First-principles data

- InTi2LaC in P4/mmm, No. 123: HSE (remark: doubtful: the cells may be in different spin or electronic states, so their differences needn't come from the stated change) DOS near E_F (about ±0.2 eV) 0.415 states/eV per atom
- AlRu2Nb in Fm-3m, No. 225: rMS-RPBEl DOS near E_F (about ±0.2 eV) 0.055 states/eV per atom
- AlRu7 in Fm-3m, No. 225: optB86b-vdW DOS near E_F (about ±0.2 eV) 1.169 states/eV per atom
- In2GaPBi2 in P3m1, No. 156: r²SCAN+D3(BJ)-ATM DOS near E_F (about ±0.2 eV) 0.092 states/eV per atom
- Ni2Mo3 in C2/m, No. 12: r²SCAN DOS near E_F (about ±0.2 eV) 0.513 states/eV per atom, Hill shear modulus 104.3 GPa, modulus of elasticity (Hill average) 275.8 GPa, Hill-averaged Poisson ratio 0.323, polycrystalline longitudinal elastic wave velocity v_l 6.310 km s⁻¹, transverse acoustic velocity v_T in polycrystalline form 3.230 km s⁻¹
- GeSb3 in R-3m: HISS DOS near E_F (about ±0.2 eV) 0.260 states/eV per atom
- AgRhMg6 in I4/mmm, No. 139: r²SCAN+rVV10 DOS near E_F (about ±0.2 eV) 0.323 states/eV per atom
- SnZr2 in I4/mmm, No. 139, same cell size and shape as Ta2Sn: r²SCAN DOS near E_F (about ±0.2 eV) 0.646 states/eV per atom, average Fermi velocity 3.610 10⁵ m/s